| crystal | space group | case | method | remark | result |
|---|---|---|---|---|---|
| rock salt hafnium(III) nitride | - | ε_biax = -1.2% in the (001) plane | TPSS | - | density of states within about 0.2 eV of the Fermi level 0.292 states/eV per atom; mean Fermi velocity 11.15 10⁵ m/s |
| tetragonal lanthanum orthovanadate | - | ε_biax = +1% in the (100) plane | DFT-r2SCAN | - | mean electron effective mass 1.25 electron masses |
| B32 LiZn | - | - | DFT-r2SCAN | - | density of states within about 0.2 eV of the Fermi level 0.292 states/eV per atom; mean Fermi velocity 10.65 10⁵ m/s |
| MnZnTe₂ | R3̄m | +0.8% [0001] uniaxial strain | CHGNet 0.3.0 (machine-learned potential) | - | volume 24.5 Å³ per atom |
| Au₃Sb | P6̄m2 | - | PET-OMat-S (machine-learned potential) | - | lowest optical phonon at the zone centre (negative if imaginary) 34.16 cm⁻¹ |
| KNaAgI₃ | Pmm2 | - | SCAN | doubtful | hole mass (harmonic mean over directions) 1.196 m_e |
| Ni₂Co₅Pt₃ | P3m1 | - | PET-OMat-S (machine-learned potential) | - | shear modulus (Hill average) 65.19 GPa; Young's modulus (Hill average) 177.1 GPa; elastic constant C11 371.9 GPa; elastic constant C12 160.2 GPa; elastic constant C13 125.4 GPa; elastic constant C33 323.3 GPa |
| LaAgO₃ | R3̄c | R3c symmetry prior to optimization | DFT-PBE | doubtful: it includes the strain energy of another functional's geometry | formation energy -1.70 eV per atom |
| YInB₂N₄ | Cm | - | PET-OMat-S (machine-learned potential) | - | bulk modulus 112 GPa |
| Ag₂PbSnTe₄ | I4̄ | ε_biax = +0.8% in the (001) plane | DFT-PBEsol | - | energy relative to the unstrained cell 0.358 meV/atom; mean in-plane stress, positive in tension 0.201 GPa |
| K3ScI6 | Fm-3m | - | DFT-HSE06 | - | computed smallest direct gap 3.571 eV |
| K₃Cd₂Cl₇ | I4/mmm | ε_biax = -2.25% in the (100) plane | DFT-PBE | - | energy relative to the unstrained cell 5.572 meV/atom; mean in-plane stress, positive in tension -1.221 GPa |